{"formula": "SrMgNI", "sg": "P-6m2", "xc": "HSEsol", "computed min. direct gap [eV]": 2.320}
{"formula": "Zr2Pt2AlSb", "sg": "I-42d", "case": "on the lattice of Zr2Ni2AlSb", "xc": "r2SCAN", "computed min. direct gap [eV]": 1.418}
{"formula": "zinc-blende GaN", "sg": "F-43m", "case": "at 3 GPa", "xc": "mBJ", "computed min. direct gap [eV]": 2.962, "expt.": "GaN (zinc blende, F-43m) at ambient pressure: band gap 3.28 eV (direct)"}
{"formula": "C40 CrSi2", "sg": "P6222", "case": "-3% biaxial strain in the (0001) plane", "xc": "PBEsol", "computed min. direct gap [eV]": 0.700, "expt.": "unstrained CrSi2 (P6222): smallest direct gap 0.67 eV (optical absorption)"}
{"formula": "GaAlAsSb", "sg": "Pmm2", "xc": "WC", "remark": "doubtful: the gap is so narrow that the bands may be crossed or inverted", "computed min. direct gap [eV]": 0.221}
{"formula": "ordered Cd0.8Mg0.2Te", "sg": "I-4m2", "xc": "HSE06", "remark": "doubtful: differences from other cells or methods may come from unequal k-meshes, smearings or other settings", "computed min. direct gap [eV]": 1.812}
{"formula": "ordered Hg0.75Zn0.25S0.75Se0.25", "sg": "P3m1", "xc": "HSE06", "computed min. direct gap [eV]": 0.463}
{"formula": "Zn3PI3", "sg": "Pm", "case": "-2.4% uniaxial strain along [100]", "xc": "LDA", "computed min. direct gap [eV]": 1.779}
{"formula": "MgSc2SiN4", "sg": "I-42m", "case": "cell parameters taken from MgGa2SiN4", "xc": "HISS", "computed min. direct gap [eV]": 4.855}
{"formula": "LiNbO3-type ZnTiO3", "case": "biaxial ε∥ = -1.5%, (0001) plane", "xc": "HSE06", "computed min. direct gap [eV]": 4.590, "expt.": "unstrained ZnTiO3 (R-3): band gap 3.06 eV"}
{"formula": "RuAsP", "sg": "Pmn21", "case": "biaxial ε∥ = +2%, (001) plane", "xc": "HSE06", "computed min. direct gap [eV]": 1.493}
{"formula": "Ar", "sg": "Pm-3n", "case": "at 6 GPa", "xc": "HSE06+D3", "computed min. direct gap [eV]": 10.51, "expt.": "Ar (fcc, Fm-3m) at ambient pressure: band gap 14.15 eV"}